With vdW-DF3-opt2, we obtain for Cs2TeCl4I2 (I4/m) a theoretical band gap of 1.73 eV.
Calculations on KMg2GaO4 (potassium magnesium gallium oxide) (I-42m, tetragonal) with HSE06 yield a theoretical band gap of 4.48 eV.
With evGW0@r2SCAN, we obtain for Sr3BPO3 (P6_3/mmc, hexagonal) a theoretical band gap of 3.61 eV.
Calculations on In4BAs4Sb (R3m) with r2SCAN yield a theoretical band gap of 0.00 eV.
Calculations on Cs2Cd2SnTe4 (cesium cadmium tin telluride) (C2/m, monoclinic) with MS0 yield a theoretical band gap of 0.99 eV.
With LDA, we obtain for LaRu2GeP (I4mm, tetragonal) (on the lattice of SrRu2GeP) a theoretical band gap of 0.00 eV.
With DD-r2SCANH, we obtain for Mg5CdO6 (P-3m1) a theoretical band gap of 5.62 eV.
With r2SCAN+D3(BJ), we obtain for Fr2CdH4 (francium cadmium hydride) (I4/mmm, tetragonal) a theoretical band gap of 1.93 eV.
With HSE06, we obtain for Ba3Sr4O7 (barium strontium oxide) (Immm, orthorhombic) (-3.6% uniaxial strain along [001], other dimensions held) a theoretical band gap of 3.77 eV.
Calculations on Ni3Pb (Pm-3m) with r2SCAN+SOC yield a theoretical band gap of 0.00 eV.
Calculations on CuInSe2 (P-4m2) (+3% biaxial strain in the (001) plane) with r2SCAN yield a theoretical band gap of 0.00 eV. In experiments on unstrained CuInSe2 (chalcopyrite, I-42d), the band gap is 1.02 eV (300 K).
With r2SCAN+rVV10, we obtain for Ga3VO7 (gallium vanadium oxide) (R3m, rhombohedral) a theoretical band gap of 3.71 eV.
Calculations on LaRuIn5 intermetallic (P4/mmm, tetragonal) with HSE06 yield a theoretical band gap of 0.00 eV.
With HISS, we obtain for BaGe2 (barium digermanide) (P-3m1, trigonal) (on the lattice of BaSi2) a theoretical band gap of 0.00 eV. As measured, unstrained BaGe2 (orthorhombic, Pnma) has a band gap of 1.0 eV.
With HISS, we obtain for Fe3MnB2 (Fmm2) a theoretical band gap of 0.00 eV.
Calculations on BaY2Si6 (R-3m) with PBEsol yield a theoretical band gap of 0.00 eV.
With PBEsol, we obtain for Y2ScAlN4 (R3m) a theoretical band gap of 0.16 eV.
With HSE06, we obtain for CaNbO3 (calcium niobium oxide) (R-3c, rhombohedral) a theoretical band gap of 0.00 eV.
With GW (G0W0 from r2SCAN), we obtain for AgHg2GaTe4 (silver mercury gallium telluride) (I-42m, tetragonal) a theoretical band gap of 0.48 eV.
With HSE06, we obtain for Sr2CuN2 (strontium copper nitride) (I4/mmm, tetragonal) a theoretical band gap of 0.00 eV.
Calculations on Sn3Pb3S2Se4 (C2, monoclinic) (-1% biaxial strain in the (010) plane) with r2SCAN+SOC (remark: doubtful: the gap is so narrow that the bands may be crossed or inverted) yield a theoretical band gap of 0.03 eV.
With PBEsol, we obtain for CsRbLi2Te2 (cesium rubidium lithium telluride) (P4mm, tetragonal) a theoretical band gap of 2.23 eV.
With r2SCAN, we obtain for Sn3Zn2SeSTe3 (Cm) a theoretical band gap of 0.57 eV.
With r2SCANh, we obtain for Cd2MnS3 (cadmium manganese sulfide) (P6_3mc, hexagonal) (on the lattice of Cd2ZnS3) a theoretical band gap of 1.88 eV.
Calculations on ZrWNb2N4 (zirconium tungsten niobium nitride) (P3m1, trigonal) with r2SCAN yield a theoretical band gap of 0.00 eV.
With HISS+SOC, we obtain for NiPtB2 (nickel platinum boride) (I-4m2, tetragonal) (at 4.5 GPa) a theoretical band gap of 0.00 eV.
Calculations on ordered Sc0.5Al0.5N (P4/mmm, tetragonal) with DD-r2SCANH yield a theoretical band gap of 1.79 eV.
Calculations on ordered Mg0.5Zn0.5O (P3m1, trigonal) (+4.5% uniaxial strain along [0001], other dimensions held) with PBEsol yield a theoretical band gap of 1.57 eV. Experiment gives Mg0.5Zn0.5O (alloy) a band gap of 4.5 eV (film, metastable solid solution).
Calculations on TiRhAs (titanium rhodium arsenide) (F-43m, cubic) (+1% uniaxial strain along [111]) with r2SCAN yield a theoretical band gap of 1.01 eV.
With HISS, we obtain for CsCl-type RhIn (Pm-3m, cubic) (-0.8% biaxial strain in the (110) plane) a theoretical band gap of 0.00 eV.
With r2SCAN+rVV10, we obtain for La2ZnPdO6 (lanthanum zinc palladium oxide) (R-3, rhombohedral) a theoretical band gap of 1.82 eV.
Calculations on BaLaAu2Sn2 (P-3m1) with HSE06 yield a theoretical band gap of 0.00 eV.